Computed values

compound  system  method  remark  result
C₂H₂(a) → CHC(a) + H(a) on Ti₅Si₃(0001)-Si/Ti  -  rev-vdW-DF2  not checked against measurements; the program warned about an electronic state  reaction energy for separately adsorbed reactants and products -0.62 eV
Mo (110), bare  reaction Hf(NMe2)4 → Hf(NMe2)3* + NMe2* (Hf(NMe2)4 = tetrakis(dimethylamido)hafnium) at a full inhibitor layer of trimethoxy(propyl)silane (bound by Si(nPr)(OMe)3 → SiC5H13O2* + CH2O* + ½ H2; 2.0 per nm²), 1.54 nm² cell  rev-vdW-DF2//r2SCAN+rVV10  not checked against measurements; an unconfirmed saddle; the inhibitors move aside, over an unknown barrier  transition-state energy relative to the separated reactants 1.05 eV; surface reaction barrier starting from the adsorbed state 1.70 eV; shift of the transition-state energy by the inhibitor, inhibited less uninhibited surface, each at its best site 3.79 eV
dissociation of adsorbed W(CO)₆ into adsorbed W(CO)₅ and CO on the Si-terminated (112) surface of tetragonal WSi₂  -  harmonic transition-state theory on optB88-vdW//rev-vdW-DF2  the same calculation in rev-vdW-DF2 missed its lab check on barriers; the barrier may be far too high, as the path may not begin at the reactant's lowest pose  log10 k_fwd (s⁻¹) at 200 °C 8.0; log10 k_fwd (s⁻¹) at 300 °C 8.6; log10 k_fwd (s⁻¹) at 400 °C 9.1; log10 of the reverse rate constant in s⁻¹ at 300 °C, per site at unit coverages 6.3; log10 of the reaction probability per incident gas molecule at 300 °C -2.7
the aqueous reaction HF + GaCl2(PH2)(H2O) → PH3 + GaFCl2(H2O)  undissociated molecules at 1 mol/L in pure water, no explicit solvent  ωB97M-V/C-PCM//B3LYP-D4  checked against only a few measurements  ΔG of reaction (25 °C) -42.8 kJ mol⁻¹
gaseous PdMe2  name: dimethylpalladium  ωB97X-D3(BJ)  -  Pd Hirshfeld charge 0.41 e; Hirshfeld fragment charge per coordinated methyl group -0.21 e
the gas-phase dissociative electron attachment e⁻ + MoO2Cl(OEt) → MoO2Cl⁻ + OEt  -  ωB97M-V//ωB97X-D3(BJ)  not checked against measurements; unsure, as CCSD(T) disagrees; a ground state's spin is unsure; a structure keeps a stray imaginary mode  minimum energy thermochemically required for the reaction at 0 K 1.49 eV
gas-phase reaction e + GeCl₂(NH₂) → GeCl(NH₂) + Cl⁺ + 2e  -  ωB97M-V//ωB97X-D3(BJ)  not checked against measurements  minimum energy thermochemically required for the reaction at 0 K 14.87 eV
amorphous InGaZnO4  O atom (neighbours Zn at 1.91 Å (which has 4 O), In at 2.05 Å (5 O), In at 2.07 Å (6 O), Zn at 2.44 Å (4 O); 2.58 Å from the defect) at an O vacancy holding two H (charge 0; as two H on metals; the missing O was bonded to 2 In, 1 Ga and 1 Zn; nearest metals Ga at 2.1 Å, In at 2.2 Å, Zn at 2.3 Å, In at 2.5 Å and Zn at 3.2 Å)  r2SCAN  not checked against measurements; a learned potential made the glass; with the core hole its sign may differ  initial-state O 1s core-level shift (CLS) from the mean O binding energy in the defect-free film -0.80 eV; initial-state O 1s core-level binding energy shift relative to the same atom in the defect-free structure -0.61 eV
Ir replacing one Pd atom in isolated 1L pentagonal PdSe₂  -  dielectric-dependent range-separated hybrid r2SCAN  such values missed their lab check  (+/0) donor level above the valence band 0.12 eV; (+/0) donor level below the conduction band 2.68 eV; vacuum-referenced (+1/0) charge transition level -6.17 eV; (0/-) acceptor level above the valence band 1.69 eV; (0/-) acceptor level below the conduction band 1.11 eV; vacuum-referenced (0/-1) charge transition level -4.61 eV
bare (111)-oriented rhodium surface  surface Rh atom (bonded to 9 Rh, and to S of the adsorbate; 0.1 Å above the adsorbate-free surface's top heavy atom; one of 2 alike) beside intact adsorbed SO2, coverage 1.01 per nm²  PBEsol ΔSCF on r2SCAN+rVV10 geometries  -  Rh 3d5/2 core-electron binding energy (CEBE) from EF on a scale anchored to one measured line 307.03 eV; Rh 3d5/2 relative binding energy (substrate line set to zero) -0.19 eV
glassy AlOF  reaction AlBr* + F* + SiBr4(g) → AlBr2* + SiFBr3(g) at a top Al atom (originally bonded to 4 F and 2 O), in a rebuilt form of the surface, 1.39 nm² cell  HSE06-D3(BJ)//r2SCAN+rVV10  not checked against measurements; a state may be metastable; one site of one small amorphous model  ΔE of ligand uptake -0.11 eV
Y in place of Hf paired with a vacancy of O at the 180° domain wall on (010) in polar orthorhombic (Pca21) HfO2  with the tetragonal pattern reversed and the polar layers in register, which is locally Pbca, charge +1, defect at (0, 0, 0) and (0.25, -0.25, 0.25) of the non-polar parent's cell, 3-fold O site, one defect per 53 Å² of wall, wall moving with oxygen staying in its cation tetrahedron  r2SCAN on r2SCAN+rVV10 geometries  not checked against measurements; a lower path may be missing; uncorrected for its images' field, which can attract the wall  migration barrier for the domain-wall step through the defect, easier direction 0.516 eV; Eb (wall step through the defect, harder direction) 0.547 eV; ΔE_barrier for the DW to pass the defect, overall, easier direction 2.106 eV; overall energy barrier for the domain wall to pass the defect, harder direction 2.332 eV